Formula & Space group & Theory & Result \\
\hline
C7H6CdN4S2 & P21/c & r2SCAN+rVV10 & number of electrons in occupied 4d states per Cd atom 10; centroid of the occupied Cd 4d PDOS (E$_{VBM}$ = 0) -6.87 eV; number of electrons in occupied 2p states per C atom 2.6; centroid of the occupied C 2p PDOS (E$_{VBM}$ = 0) -4.93 eV; number of electrons in occupied 2p states per N atom 3.7; centroid of the occupied N 2p PDOS (E$_{VBM}$ = 0) -3.85 eV \\
PrTbYb$_{2}$S$_{6}$ & #11 & r2SCAN+rVV10 & number of electrons in occupied 5d states per Pr atom 1.8; number of electrons in occupied 5d states per Tb atom 1.8; number of electrons in occupied 5d states per Yb atom 1.9; number of electrons in occupied 4f states per Yb atom 13.3; occupied Yb 4f band centre relative to E$_{F}$ -1.66 eV; number of electrons in occupied 3p states per S atom 4.7 \\
K$_{3}$CeU$_{3}$S$_{8}$ & #166 & r2SCAN+rVV10 & number of electrons in occupied 5f states per U atom 3.0; occupied U 5f band centre relative to E$_{F}$ -0.82 eV; number of electrons in occupied 3p states per S atom 4.7; occupied S 3p band centre relative to E$_{F}$ -3.59 eV \\
C10H12Br4O & P21 & r2SCAN+rVV10 & number of electrons in occupied 2p states per C atom 2.7; centroid of the occupied C 2p PDOS (E$_{VBM}$ = 0) -4.64 eV; number of electrons in occupied 1s states per H atom 0.7; centroid of the occupied H 1s PDOS (E$_{VBM}$ = 0) -5.08 eV; number of electrons in occupied 2p states per O atom 4.7; centroid of the occupied O 2p PDOS (E$_{VBM}$ = 0) -4.41 eV \\
Ni$_{12}$Sn$_{3}$Ge & #123 & r²SCAN & number of electrons in occupied 3d states per Ni atom 8.9; occupied Ni 3d band centre relative to E$_{F}$ -1.83 eV; number of electrons in occupied 5s states per Sn atom 1.5; occupied Sn 5s band centre relative to E$_{F}$ -8.55 eV; number of electrons in occupied 5p states per Sn atom 2.9; occupied Sn 5p band centre relative to E$_{F}$ -4.60 eV \\
Zr3GeO8 & I-42m & r²SCAN & number of electrons in occupied 4d states per Zr atom 1.7; centroid of the occupied Zr 4d PDOS (E$_{VBM}$ = 0) -3.20 eV; number of electrons in occupied 4s states per Ge atom 0.6; centroid of the occupied Ge 4s PDOS (E$_{VBM}$ = 0) -7.03 eV; number of electrons in occupied 4p states per Ge atom 0.9; centroid of the occupied Ge 4p PDOS (E$_{VBM}$ = 0) -4.25 eV \\
Ba$_{6}$CeO$_{8}$ & #225 & r²SCAN & number of electrons in occupied 2p states per O atom 5.2; centroid of the occupied O 2p PDOS (E$_{VBM}$ = 0) -0.99 eV \\
HfZrPtCu & #38 & r²SCAN & number of electrons in occupied 3d states per Cu atom 9.6; occupied Cu 3d band centre relative to E$_{F}$ -3.62 eV \\
RhVO4 & I41md & r²SCAN & number of electrons in occupied 4d states per Rh atom 7.1; centroid of the occupied Rh 4d PDOS (E$_{VBM}$ = 0) -3.30 eV; number of electrons in occupied 3d states per V atom 2.9; centroid of the occupied V 3d PDOS (E$_{VBM}$ = 0) -4.60 eV; number of electrons in occupied 2p states per O atom 4.8; centroid of the occupied O 2p PDOS (E$_{VBM}$ = 0) -4.66 eV \\
Pd$_{4}$Ag$_{3}$ & #139 & r²SCAN & number of electrons in occupied 4d states per Pd atom 9.4; occupied Pd 4d band centre relative to E$_{F}$ -2.15 eV; number of electrons in occupied 4d states per Ag atom 9.9; occupied Ag 4d band centre relative to E$_{F}$ -4.39 eV \\
Am$_{8}$Sb$_{3}$O$_{8}$ & #12 & r²SCAN & number of electrons in occupied 6d states per Am atom 1.5; occupied Am 6d band centre relative to E$_{F}$ -4.00 eV; number of electrons in occupied 5f states per Am atom 6.4; occupied Am 5f band centre relative to E$_{F}$ -0.83 eV; number of electrons in occupied 5s states per Sb atom 1.5; occupied Sb 5s band centre relative to E$_{F}$ -8.76 eV \\
ZnScInTe3 & P21/m & r2SCAN+rVV10 & number of electrons in occupied 3d states per Zn atom 10; centroid of the occupied Zn 3d PDOS (E$_{VBM}$ = 0) -7.71 eV; number of electrons in occupied 3d states per Sc atom 1.7; centroid of the occupied Sc 3d PDOS (E$_{VBM}$ = 0) -2.57 eV; number of electrons in occupied 5s states per In atom 1.9; centroid of the occupied In 5s PDOS (E$_{VBM}$ = 0) -3.74 eV \\
PbAcAg$_{2}$F$_{8}$ & #2 & r²SCAN & number of electrons in occupied 4d states per Ag atom 9.6; occupied Ag 4d band centre relative to E$_{F}$ -1.99 eV; number of electrons in occupied 6s states per Pb atom 1.9; occupied Pb 6s band centre relative to E$_{F}$ -5.12 eV; number of electrons in occupied 6p states per Pb atom 0.6; occupied Pb 6p band centre relative to E$_{F}$ -4.22 eV \\
FrBCl4 & Pmn21 & r2SCAN+rVV10 & number of electrons in occupied 2p states per B atom 2.1; number of electrons in occupied 3p states per Cl atom 5.3; centroid of the occupied Cl 3p PDOS (E$_{VBM}$ = 0) -1.52 eV \\
CePt$_{3}$ & #221 & r²SCAN & number of electrons in occupied 5d states per Ce atom 2.6; occupied Ce 5d band centre relative to E$_{F}$ -4.21 eV; number of electrons in occupied 4f states per Ce atom 1.0; occupied Ce 4f band centre relative to E$_{F}$ -2.13 eV; number of electrons in occupied 5d states per Pt atom 8.9; occupied Pt 5d band centre relative to E$_{F}$ -3.67 eV \\
CrCoRuAl & #216 & r²SCAN & number of electrons in occupied 3d states per Cr atom 5.0; centroid of the occupied Cr 3d PDOS (E$_{VBM}$ = 0) -2.10 eV; number of electrons in occupied 3d states per Co atom 7.9; centroid of the occupied Co 3d PDOS (E$_{VBM}$ = 0) -2.00 eV; number of electrons in occupied 4d states per Ru atom 7.5; centroid of the occupied Ru 4d PDOS (E$_{VBM}$ = 0) -2.84 eV \\
C$_{30}$H$_{24}$Cl$_{2}$N$_{8}$O$_{2}$ & #2 & r2SCAN+rVV10 & number of electrons in occupied 2p states per N atom 3.3; centroid of the occupied N 2p PDOS (E$_{VBM}$ = 0) -4.13 eV; number of electrons in occupied 3p states per Cl atom 5.1; centroid of the occupied Cl 3p PDOS (E$_{VBM}$ = 0) -3.14 eV \\
Fe$_{2}$(SeO$_{3}$)$_{3}$·H$_{2}$O & #14 & r2SCAN+U & number of electrons in occupied 3d states per Fe atom 5.6; centroid of the occupied Fe 3d PDOS (E$_{VBM}$ = 0) -5.72 eV; number of electrons in occupied 1s states per H atom 0.3; centroid of the occupied H 1s PDOS (E$_{VBM}$ = 0) -7.48 eV; number of electrons in occupied 4p states per Se atom 2.1; centroid of the occupied Se 4p PDOS (E$_{VBM}$ = 0) -4.76 eV \\
SrSbS$_{2}$F & #129 & r2SCAN+rVV10 & number of electrons in occupied 2p states per F atom 5.8; centroid of the occupied F 2p PDOS (E$_{VBM}$ = 0) -5.05 eV \\
Sr2Pd3PtBi4 & P-4m2 & r2SCAN+rVV10 & number of electrons in occupied 6p states per Bi atom 3.6; occupied Bi 6p band centre relative to E$_{F}$ -3.20 eV \\
Sr$_{2}$Cu(SeO$_{3}$)$_{2}$Cl$_{2}$ & #14 & r2SCAN+U & number of electrons in occupied 3d states per Cu atom 9.2; centroid of the occupied Cu 3d PDOS (E$_{VBM}$ = 0) -3.42 eV; number of electrons in occupied 4p states per Se atom 2.1; centroid of the occupied Se 4p PDOS (E$_{VBM}$ = 0) -5.06 eV; number of electrons in occupied 3p states per Cl atom 5.8; centroid of the occupied Cl 3p PDOS (E$_{VBM}$ = 0) -1.21 eV \\
YNb2Si2 & I4/mmm & r²SCAN & number of electrons in occupied 4d states per Y atom 2.0; occupied Y 4d band centre relative to E$_{F}$ -2.58 eV; number of electrons in occupied 4d states per Nb atom 4.3; occupied Nb 4d band centre relative to E$_{F}$ -2.12 eV; number of electrons in occupied 3p states per Si atom 3.0; occupied Si 3p band centre relative to E$_{F}$ -3.16 eV \\
La$_{2}$AlSi$_{3}$ & #44 & r²SCAN & number of electrons in occupied 3p states per Si atom 2.8; occupied Si 3p band centre relative to E$_{F}$ -3.53 eV \\
La2ZnSn & Fm-3m & r²SCAN & number of electrons in occupied 5s states per Sn atom 1.4; occupied Sn 5s band centre relative to E$_{F}$ -7.32 eV; number of electrons in occupied 5p states per Sn atom 2.9; occupied Sn 5p band centre relative to E$_{F}$ -1.92 eV \\
NiIr$_{3}$Ga$_{3}$ & #65 & r²SCAN & number of electrons in occupied 3d states per Ni atom 8.8; occupied Ni 3d band centre relative to E$_{F}$ -1.73 eV; number of electrons in occupied 5d states per Ir atom 8.1; occupied Ir 5d band centre relative to E$_{F}$ -3.26 eV; number of electrons in occupied 4s states per Ga atom 1.1; occupied Ga 4s band centre relative to E$_{F}$ -7.77 eV \\
LuCrO$_{3}$ & #62 & r2SCAN+U & number of electrons in occupied 2p states per O atom 5.0; centroid of the occupied O 2p PDOS (E$_{VBM}$ = 0) -3.37 eV \\
CsCl-type HfCo & - & r²SCAN & number of electrons in occupied 5d states per Hf atom 3.2; occupied Hf 5d band centre relative to E$_{F}$ -2.65 eV; number of electrons in occupied 3d states per Co atom 7.8; occupied Co 3d band centre relative to E$_{F}$ -2.54 eV \\
C$_{12}$H$_{6}$CdF$_{2}$N$_{2}$O$_{4}$ & #15 & r2SCAN+rVV10 & number of electrons in occupied 2p states per N atom 3.6; centroid of the occupied N 2p PDOS (E$_{VBM}$ = 0) -4.07 eV; number of electrons in occupied 1s states per H atom 0.7; centroid of the occupied H 1s PDOS (E$_{VBM}$ = 0) -5.91 eV; number of electrons in occupied 2p states per F atom 5.3; centroid of the occupied F 2p PDOS (E$_{VBM}$ = 0) -5.68 eV \\
BaGa$_{2}$Sn$_{4}$ & #65 & r²SCAN & number of electrons in occupied 5p states per Ba atom 6.0; occupied Ba 5p band centre relative to E$_{F}$ -14.22 eV; number of electrons in occupied 4s states per Ga atom 1.3; occupied Ga 4s band centre relative to E$_{F}$ -6.02 eV; number of electrons in occupied 4p states per Ga atom 2.1; occupied Ga 4p band centre relative to E$_{F}$ -3.53 eV \\
schafarzikite (FeSb$_{2}$O$_{4}$) & - & r2SCAN+U & number of electrons in occupied 3d states per Fe atom 6.2; centroid of the occupied Fe 3d PDOS (E$_{VBM}$ = 0) -3.28 eV; number of electrons in occupied 5s states per Sb atom 1.5; centroid of the occupied Sb 5s PDOS (E$_{VBM}$ = 0) -7.51 eV; number of electrons in occupied 5p states per Sb atom 1.6; centroid of the occupied Sb 5p PDOS (E$_{VBM}$ = 0) -4.77 eV \\
LaGd3O4Cl4 & Amm2 & r²SCAN & number of electrons in occupied 4f states per Gd atom 7.1; centroid of the occupied Gd 4f PDOS (E$_{VBM}$ = 0) -2.44 eV; number of electrons in occupied 2p states per O atom 4.8; centroid of the occupied O 2p PDOS (E$_{VBM}$ = 0) -1.36 eV; number of electrons in occupied 3p states per Cl atom 5.5; centroid of the occupied Cl 3p PDOS (E$_{VBM}$ = 0) -1.92 eV \\
KVP4O12 & C2/m & r2SCAN+U & number of electrons in occupied 3p states per K atom 6.0; centroid of the occupied K 3p PDOS (E$_{VBM}$ = 0) -11.89 eV; number of electrons in occupied 3d states per V atom 3.0; centroid of the occupied V 3d PDOS (E$_{VBM}$ = 0) -2.17 eV; number of electrons in occupied 3p states per P atom 1.0; centroid of the occupied P 3p PDOS (E$_{VBM}$ = 0) -6.93 eV \\